Simulation summary

At the RPBE-D3//r2SCAN+rVV10 level, propane adsorbed on hydroxylated α-Al2O3(0001), with 15.3 bridging OH per nm² (molecular adsorption, coverage 0.73 nm⁻²) (remark: not checked against measurements) shows an adsorption energy, negative when adsorption is favourable of -0.39 eV.
At the ωB97M-V//ωB97X-D3(BJ) level, the gas-phase ion-pair formation e⁻ + MnCl → Mn⁺ + Cl⁻ + e⁻ (remark: not checked against measurements) shows a thermochemical onset at 0 K of 7.31 eV.
According to binary-encounter-Bethe (BEB) theory on Hartree-Fock orbitals with an ωB97M-V threshold, gaseous Ir(MeCp)(C2H4)2 (name: bis(ethylene)(methylcyclopentadienyl)iridium) (remark: not checked against measurements; Hartree-Fock's electronic state may differ from DFT's) has a peak electron-impact total ionization cross section (TICS) of 30.0 Å² and a peak position of the electron-impact ionization cross section of 74 eV.
At the CCSD(T) with measured sublimation enthalpies level, the reaction MoO2I2(g) + 2 N2H4(g) → Mo(s) + 2 H2(g) + 2 N2(g) + 2 H2O(g) + 2 I(g) shows a reaction enthalpy at 298 K of -0.27 eV.
At the r2SCAN+rVV10 level, Hf$_{0.5}$Zr$_{0.5}$O$_{2}$ in the monoclinic P21/c phase with cation-site fractions of 6.25% Gd and 6.25% Ga and a compensating O-site vacancy fraction of 3.12% (fully relaxed Hf$_{14}$Zr$_{14}$Gd$_{2}$Ga$_{2}$O$_{62}$ supercell, one special quasi-random structure) shows an average Z*$_{Born}$(Gd) of 3.98 e, an average Z*$_{Born}$(Hf) of 5.09 e, an average Z*$_{Born}$(Zr) of 5.22 e, an average Z*$_{Born}$(Ga) of 3.48 e and an average Z*$_{Born}$(O) of -2.57 e.
According to r2SCAN molecular dynamics, a recoiling O atom in HfO2 (monoclinic baddeleyite structure, axes a < b < c, β = 99°, bonded to 3 Hf, 192-atom cell at 0 K, kicked along [-1 -0.35 0.36], 68° from pointing at a bonded neighbour, on a line that passes 0.8 Å from the Hf atom 3.5 Å ahead, one trajectory after a recoil of 35.7 eV) has a kinetic energy of the primary knock-on atom at 27.79 fs of 5.35 eV, a kinetic energy of the primary knock-on atom at 41.91 fs of 1.27 eV, a kinetic energy of the primary knock-on atom at 62.29 fs of 0.70 eV, a kinetic energy of the primary knock-on atom at 93.77 fs of 0.45 eV, a kinetic energy of the primary knock-on atom at 139.63 fs of 0.58 eV and a kinetic energy of the primary knock-on atom at 211.29 fs of 0.48 eV.
According to transition-state theory on optB88-vdW//r2SCAN+rVV10, hexamethyldisilazane adsorbed on bare Ru(0001) surface (cell footprint 1.01 nm², gas pressure set to 10 Pa) (remark: not checked against measurements) has a log10(θ) at adsorption-desorption equilibrium for the intact molecule, 250 °C, reactions ignored of -5.0.
According to PBEsol on rescaled r2SCAN geometries, a free-standing 1.27 nm thick (111) film of CoSi (P213) (20 atomic layers, unlike faces with the top one Co-terminated and cut 0.71 Å above the next Si layer, 300 K, current along [1-21]) (remark: not checked against measurements; functionals differ widely on its moments) has a ballistic conductance per width G/W at -0.2 eV relative to the Fermi level of 3.61 G₀/nm, a ballistic conductance per width G/W at -0.1 eV relative to the Fermi level of 3.04 G₀/nm, a ballistic conductance per width G/W at +0.1 eV relative to the Fermi level of 2.55 G₀/nm and a ballistic conductance per width G/W at +0.2 eV relative to the Fermi level of 2.45 G₀/nm.
At the r2SCAN+rVV10 on rescaled r2SCAN geometries level, interstitial O in PtAl2 (Fm-3m) (under 1 bar of O2, if no compound forms) (remark: not checked against measurements; a lower, broken-up form of the interstitial isn't counted; beyond the dilute limit, so only a formal value) shows a log₁₀ c$_{eq}$ (dissolved O atoms per host atom, T = 100 °C) of 19.9, a log₁₀ c$_{eq}$ (dissolved O atoms per host atom, T = 400 °C) of 9.4 and a log₁₀ c$_{eq}$ (dissolved O atoms per host atom, T = 800 °C) of 4.6.
At the DD-PBE0 level, H_i in a-Ga-Zn-O (Ga:Zn = 1:2) (156-atom model no. 7, E$_{F}$ = E$_{CBM}$, chemical potential from ½H$_{2}$) (remark: a learned potential made the glass; not checked against measurements) shows a min. E$_{f}$ over sites (charge state +1) of -0.44 eV and a minimum formation energy across sites in the -1 charge state, excluding non-hydride configurations at -1 of -0.41 eV.
At the DFT-r2SCAN level, AlCu$_{3}$ (Pmmn) (in the setting with a < b) (remark: not checked against measurements) shows a product of bulk resistivity and electron mean free path for current along a, with constant mean free path of 6.81 ×10⁻¹⁶ Ω m², a resistivity–mean free path product for transport along b, constant-λ approximation of 8.54 ×10⁻¹⁶ Ω m², a (ρ₀λ)_c, constant mean free path of 7.94 ×10⁻¹⁶ Ω m² and a ρλ averaged over directions at constant λ of 7.69 ×10⁻¹⁶ Ω m².
According to RPBE on r2SCAN geometries, Mo on Al's site in Ti2AlN (P63/mmc) (remark: not checked against measurements) has a defect formation energy of dissolved Mo, chemical potentials fixed by bulk Mo and bulk Al of 1.33 eV.
At the r2SCAN+rVV10 level, the reaction Si-N + H2 → Si-H + H-N of one molecule with one Si-N bond in non-crystalline Si$_{2}$N$_{2}$O (one typical 1.73 Å Si–N bond, bonded neighbours: 1 O and 3 N for the target Si, 3 Si for the outgoing N, whose back-bonds lie at 86° and 119° to the bond) (remark: a learned potential made the glass; other bonds change too; the highest of 3 saddles; rough, as the saddle's unstable mode wasn't resolved; the attacked bond doesn't fully break) shows a zero-point correction to E$_{TS}$, with the free gas and the empty glass as reference of 0.27 eV.
At the ωB97M-V//ωB97X-D3(BJ) level, the reaction CoF$_{2}$(OH)⁺(g) → CoF$_{2}$(g) + OH⁺(g) (remark: not checked against measurements; a ground state's spin is unsure) shows a dissociation energy D_0 of 3.40 eV.
At the PBE0-D3(BJ)//ωB97X-D3(BJ) level, dissociative electron ionisation of isolated In(OSiH$_{3}$) (products: In⁺, SiH$_{3}$O, 2 e⁻) (remark: not checked against measurements) shows a thermochemical onset at 0 K of 10.08 eV.
According to rev-vdW-DF2, the reaction Co(Me-amd)2* + O* → Co(CH3NC(CH3)NCH2)(Me-amd)* + OH* on Co(0001) (Me-amd: N,N'-dimethylacetamidinate) (remark: this method missed its lab check) has a barrier height from the separately adsorbed reactants of 1.15 eV.